Simulation summary

Calculations on NaBeBO3 in P-1 with r²SCAN yield an electron effective mass of 0.54 m_e.